We ran BEEF-vdW on Vac_Ni⁰ (next to 8 Mn and 4 Ni) in Mn-Pt-Ni compound Mn5PtNi6 (space group Pmmm) (24-atom supercell, referenced to the pure elements) (remark: doubtful: it includes the strain energy of another functional's geometry) and found that its ΔEf is 1.59 eV.
When a freestanding sheet of Bi2Sb4Se3Te6 (space group Cm) (2L) is calculated with HSE06+D3(BJ), the theoretical smallest valence-to-conduction band gap at the same k-point is 0.831 eV and the directionally averaged hole effective mass (harmonic mean) is 0.478 m_0.
When a neutral Ga vacancy (12-fold site) in LaCu4Ga6 (space group P-6m2) (33-atom cell) is calculated with DFT (r2SCAN), the D(E) averaged from about 0.4 eV below to about 0.4 eV above EF is 0.294 states/eV per atom.
When N_O (site 1 of 3) in åkermanite-type Sr2CuSi2O7 (dopant: N, 3.57%) is calculated with TPSSh (remark: doubtful), the theoretical largest eigenvalue gap in the neighborhood of the Fermi level is 2.116 eV.
We ran hybrid DFT (HSE06) on Ca2CrSbO6(0 1 0) (space group P21/c) (8.3 Å thick film) and found that its maximum local spin moment is 1.822 Bohr magnetons.
We ran MACE-MPA-0 (machine-learned potential) on the La-Y-Cu compound LaY2Cu (space group P4/mmm) and found that its ΔEf is -0.09 eV per atom.
We ran rev-vdW-DF2 on Ga substituting for Pt in Hf3PtS8 (space group P-3m1) (1 in 4) and found that its theoretical energy gap between occupied and unoccupied states is 0.000 eV.
We ran DFT (PBEsol) on a neutral Co-on-V antisite in VMnCo4Ga2 (space group R-3m) (32-atom cell) and found that its D(E) averaged from about 0.4 eV below to about 0.4 eV above EF is 0.663 states/eV per atom, its spin polarisation in the vicinity of the Fermi level is 27.89 %, its M_tot per cell is 25.59 Bohr magnetons and its maximum local spin moment is 2.909 Bohr magnetons.
When a (10-10) slab of Ta-W-Co compound TaWCo4 (space group P-3m1) (8.1 Å thick film) is calculated with AM05 (remark: doubtful: it includes the strain energy of another functional's geometry), the γ_surf is 3.46 J/m2.
We ran PET-MAD-S 1.6 (machine-learned potential) on copper silver vanadium oxide (CuAg3V4O12) (space group Immm) (remark: doubtful: the cell and its end members may not have kept one structure) and found that its E_mix (ref. CuVO3 and AgVO3, both Im-3) is -4.850 meV/atom.
When the Ta-V-Cu compound TaV3Cu2 (space group Amm2) is calculated with PET-OMAD-S (machine-learned potential), the ΘD (elastic) is 332.0 K.
We ran DFT (LDA) on a (0 0 1) slab of AgNO3 (lunar caustic) (space group P21212) (5.1 Å thick film) and found that its electron affinity (EA) is 4.66 eV.